DFT results

CF2 adsorbed on bare tetragonal W2N(001), of the β-Mo2N type, coverage 0.68 per nm², intact | rev-vdW-DF2 (remark: the surface is metastable, as it has a lower form; at best metastable, as a reacted form is lower in r2SCAN+rVV10) | length of the shortest adsorbate-to-surface C-W bond: 2.05 Å
C$_2$H$_4$ on p(2×1)-O/W(110), 0.5 ML O in threefold hollows, coverage 0.88 per nm², intact | RPBE | length of the shortest adsorbate-to-surface C-W bond: 2.24 Å